Task: estimate the DD-PBE0 on r2SCAN geometries result for an additional manganese atom in the amorphous Al$_2$O$_3$ matrix (charge 0, mean over cells) (remark: not checked against measurements; a learned potential made the glass; charge or spin leaves the guest in some cells; an electronic state is unsure; a lower path may be missing).
Answer: barrier to migrate 10 Å from its lowest site 2.86 eV

Task: estimate the r2SCAN+rVV10 on r2SCAN geometries result for an additional molybdenum atom in the amorphous CaMgSi$_2$O$_6$ matrix (charge +3, mean over cells) (remark: not checked against measurements; a learned potential made the glass; a lower path may be missing).
Answer: barrier to migrate 10 Å from its lowest site 4.26 eV

Q: What does PBEsol on r2SCAN geometries give for an additional silver atom in the amorphous GeSe$_2$ matrix (charge +1, mean over cells) (remark: not checked against measurements; a learned potential made the glass; the guest binds to a flaw of the glass in some cells)?
A: The barrier to migrate 10 Å from its lowest site is 0.58 eV.

Q: What does PBEsol on r2SCAN geometries give for an interstitial Ag in OSG (SiCOH) (a quarter of bridging linkages CH$_2$) (charge +1, mean over cells) (remark: not checked against measurements; the glass is a bond-switching model)?
A: The barrier to migrate 10 Å from its lowest site is 0.66 eV.

Task: estimate the r2SCAN meta-GGA result for an extra Ag atom in phosphosilicate glass with one P to eight Si (charge +1, mean over cells) (remark: not checked against measurements; the glass is a bond-switching model).
Answer: barrier to migrate 10 Å from its lowest site 1.11 eV

Q: What does HSE06 on r2SCAN geometries give for an interstitial Fe atom in OSG (SiCOH) with two methyl groups per three Si atoms (charge +1, mean over cells) (remark: not checked against measurements; the glass is a bond-switching model)?
A: The barrier to migrate 10 Å from its lowest site is 0.77 eV.

Task: estimate the HSE06 on r2SCAN geometries result for an extra Ir atom in phosphosilicate glass with one P to eight Si (charge 0, mean over cells) (remark: not checked against measurements; the glass is a bond-switching model; a lower path may be missing).
Answer: barrier to migrate 10 Å from its lowest site 2.68 eV

Q: What does DD-PBE0 on r2SCAN geometries give for an additional tin atom in the amorphous Ta$_3$N$_5$ matrix (charge +4, mean over cells) (remark: not checked against measurements; a learned potential made the glass)?
A: The barrier to migrate 10 Å from its lowest site is 5.20 eV.